First-principles data

PET-MAD-S 1.6+D3(BJ) (machine-learned potential) gives trigonal Ag2RbFrTe2 in P-3m1 a formation energy of -0.72 eV/atom. rMS-RPBEl gives SrPtP in P-6m2 a formation energy of -1.05 eV/atom. HSE06 gives rhombohedral AlNb2C in R-3m a formation energy of -0.56 eV/atom. PBEsol predicts that cubic Ag3NaSiSe4 in P-43m has a formation energy of -0.24 eV/atom. MACE-MPA-0 (machine-learned potential) predicts that tetragonal AlAg2Ca3 in P4/mmm has a formation energy of -0.29 eV/atom. r2SCAN-L gives hexagonal InAgHf in P63/mmc (remark: doubtful: it includes the strain energy of another functional's geometry) a formation energy of -0.04 eV/atom. HSE06 gives trigonal SnAgAuPd2 in P3m1 (remark: doubtful: it includes the strain energy of another functional's geometry) a formation energy of -0.29 eV/atom. PBEsol predicts that CdCrF6 in R-3 has a formation energy of -2.35 eV/atom. HSE06 gives tetragonal GaMo2Ta in P4/mmm a formation energy of -0.10 eV/atom. r2SCAN+SOC predicts that tetragonal WTa2C2Si in I4mm (remark: doubtful: it includes the strain energy of another functional's geometry) has a formation energy of -0.17 eV/atom. HSE06 predicts that tetragonal PdK2H2 in I4/mmm has a formation energy of -0.33 eV/atom. SevenNet-0 (machine-learned potential) predicts that monoclinic Fe2RuOsP8 in C2/m has a formation energy of -0.55 eV/atom. PBEsol gives trigonal ZnAuLaP2 in P3m1 a formation energy of -0.76 eV/atom. rVV10 predicts that CuIn2SnBi in P3m1 has a formation energy of 0.09 eV/atom. HSE06 predicts that monoclinic SnHgAg2S3Te in Cm (remark: doubtful: it includes the strain energy of another functional's geometry) has a formation energy of -0.27 eV/atom. optB86b-vdW gives orthorhombic Ti3ZrN2 in Amm2 a formation energy of -1.42 eV/atom. PBEsol gives rhombohedral CsHSe in R3m a formation energy of -0.72 eV/atom. Experiment gives CsHSe (Pm-3m) a formation enthalpy of -36.7 kcal/mol (298 K). PET-OMAD-S (machine-learned potential) gives tetragonal Au4AgBa2As3 in P-4m2 a formation energy of -0.49 eV/atom. HSE06 gives Na2YScSe4 in P2/m a formation energy of -1.86 eV/atom. revTPSS predicts that monoclinic MoLaN3 in P21/m (remark: doubtful: it includes the strain energy of another functional's geometry) has a formation energy of -0.82 eV/atom. r2SCAN predicts that rhombohedral PdRaBr6 in R-3m has a formation energy of -1.24 eV/atom. MACE-MPA-0 (machine-learned potential) predicts that 1T-germanium ditelluride in P-3m1 (remark: doubtful: it includes the strain energy of another functional's geometry) has a formation energy of 0.01 eV/atom. BEEF-vdW gives orthorhombic GaPt2Ca2 in Immm a formation energy of -0.93 eV/atom. mBEEF gives rhombohedral Al4CdP4Se in R3m (remark: doubtful: it includes the strain energy of another functional's geometry) a formation energy of -0.72 eV/atom.